ordered Zr0.5Ti0.5PdCuIn in P-4m2, no. 115, Hf substitutional on Zr (HfZr), 1 of 4 replaced
functional: N12
near-Fermi-level density of states (DOS, window half-width ≈ 0.4 eV): 0.476 states/eV per atom

zirconium gallium carbide (Zr3GaC2) in P63/mmc, no. 194, neutral antisite Zr on the Ga sublattice (ZrGa), pure-element reservoirs, 36-atom supercell
functional: SOGGA
remark: doubtful: it includes the strain energy of another functional's geometry
formation energy: 1.58 eV

Ti-Ir-Cu compound Ti4IrCu in P4/mmm, no. 123, (110) slab, 8.5 Å thick film
functional: r2SCAN+SOC
work function: 4.09 eV

Ge3N4O3Y2 in P-421m, no. 113
functional: MACE-MPA-0 (machine-learned potential)
elastic stiffness coefficient c44: 54.24 GPa
ν (Hill average): 0.292
longitudinal acoustic velocity (polycrystalline average): 6.556 km s⁻¹
vt (polycrystal): 3.555 km s⁻¹
Debye temperature from elastic constants: 497.5 K

La-Hg compound LaHg2, (11-20) surface slab, approximately 8 Å thick, with Cu on the outermost Hg sites
functional: DFT-r2SCAN
near-Fermi-level density of states (DOS, window half-width ≈ 0.2 eV): 0.922 states/eV per atom

cubic N4Zr3, Rh substitutional on Zr (RhZr), 1 of 12 replaced
functional: WC
calculated widest gap in the density of states around EF: 0.420 eV
calculated HOMO-LUMO gap: 0.000 eV
expt.: undoped N4Zr3 (cubic (c-N4Zr3), I-43d): band gap = 1.6 eV

orthorhombic Cl3CsPb in Pnma, no. 62, neutral Cl-site vacancy (VCl) (site 2 of 2), 40 atoms per supercell
functional: DFT-HSE06
calculated widest gap in the density of states around EF: 2.325 eV
calculated HOMO-LUMO gap: 0.000 eV

zirconium nickel silicide (ZrNi2Si2) in I4/mmm, no. 139, Cr substitutional on Zr (CrZr), 1 of 5 replaced
functional: BLYP
near-Fermi-level density of states (DOS, window half-width ≈ 0.4 eV): 0.598 states/eV per atom
spin polarisation in the vicinity of the Fermi level: 0.15 %
net spin magnetic moment per cell: 2.588 μ_B
highest spin moment of any atom: 3.066 μ_B

Mg-Zn-Sn compound Mg3Zn2Sn in P4/mmm, no. 123
functional: r2SCAN+SOC
remark: doubtful: it includes the strain energy of another functional's geometry
formation energy: -0.05 eV atom⁻¹

NbMoO4 in I-4m2, neutral Nb vacancy, 30-atom cell
functional: DFT-r2SCAN
average nearest-neighbor outward relaxation at the defect site: 0.025 Å
maximum host-atom displacement: 0.325 Å

magnesium molybdenum fluoride (MgMoF6) in P-31c, no. 163
functional: r2SCAN+rVV10
highest spin moment of any atom: 1.285 μ_B

ordered Cd0.25Zn0.75Te in R3m, no. 160, (11-20) slab, 6.5 Å thick film
functional: DFT-PBEsol
calculated minimum direct band gap: 1.728 eV